Simulation summary

Calculations on TaNbRu2 in #123 ((001) biaxial strain, ε = -3.6%) with PET-OMat-S (machine-learned potential) yield an atomic volume of 15.6 A^3/atom.